Computed values

1. AuAc2O2 in I4/mmm: r²SCAN states at the Fermi level 0.34 per eV per atom
2. InPt4Y2Ge3 in P-4m2: r²SCAN states at the Fermi level 0.53 per eV per atom
3. SnIn3Pt4Y2 in P-4m2: r²SCAN states at the Fermi level 0.33 per eV per atom
4. PtCe2P2O in C2/m: r²SCAN states at the Fermi level 0.96 per eV per atom
5. Mo4Nb3Ti4 in C2/m: r²SCAN states at the Fermi level 1.06 per eV per atom
6. Ir3Tm5 in P63/mcm: r²SCAN states at the Fermi level 0.48 per eV per atom
7. KTl3Mn2Cl9 in P-3m1: r2SCAN+U+rVV10 states at the Fermi level 0.15 per eV per atom
8. Pd2NbTa in Pmmm: r²SCAN states at the Fermi level 0.77 per eV per atom
9. IrInO4 in P2/c: r²SCAN states at the Fermi level 0.37 per eV per atom
10. FeMnTaHf in F-43m: r²SCAN states at the Fermi level 0.21 per eV per atom
11. ZnAg2Y3 in P4/mmm: r²SCAN states at the Fermi level 0.63 per eV per atom
12. Ga10PtSr2 in I4/mmm: r²SCAN states at the Fermi level 0.28 per eV per atom
13. AlRhLa2 in Amm2: r²SCAN states at the Fermi level 0.80 per eV per atom
14. LaFeRhGe2 in I-4m2: r²SCAN states at the Fermi level 0.44 per eV per atom
15. Ir4MgLa2Si3 in P-4m2: r²SCAN states at the Fermi level 0.65 per eV per atom
16. Rh6Ti5Zr in Cmmm: r²SCAN states at the Fermi level 0.78 per eV per atom
17. Zr9S2 in I41/amd: r²SCAN states at the Fermi level 0.93 per eV per atom
18. YGeSe in P4/nmm: r²SCAN states at the Fermi level 0.30 per eV per atom
19. In6Au3Sr in P21/m: r²SCAN states at the Fermi level 0.40 per eV per atom
20. SrNi10P6 in Cmce: r²SCAN states at the Fermi level 0.51 per eV per atom
21. ZrSc2Te4 in C2/m: r2SCAN+rVV10 states at the Fermi level 0.23 per eV per atom
22. Sc4SiSe3 in I4/mmm: r²SCAN states at the Fermi level 0.41 per eV per atom
23. La2Au4Ge3Sb in P-4m2: r²SCAN states at the Fermi level 0.43 per eV per atom
24. AlIn3Au2Ca2 in Cm: r²SCAN states at the Fermi level 0.28 per eV per atom
25. ZrTi2In in P4/mmm: r²SCAN states at the Fermi level 0.70 per eV per atom
26. Cr3NaCs4Br12 in Im-3m: r2SCAN+U+rVV10 states at the Fermi level 0.076 per eV per atom
27. Zn3NiSr3 in C2/m: r²SCAN states at the Fermi level 0.68 per eV per atom
28. AlAu3Ti in Pm-3m: r²SCAN states at the Fermi level 0.59 per eV per atom
29. CoAl2Si2 in C2/m: r²SCAN states at the Fermi level 0.26 per eV per atom
30. Ga2Ni6Y3 in Im-3m: r²SCAN states at the Fermi level 0.64 per eV per atom
31. Fe3TaB2 in P6/mmm: r²SCAN states at the Fermi level 0.45 per eV per atom
32. CoY4B14 in P4/mnc: r²SCAN states at the Fermi level 0.26 per eV per atom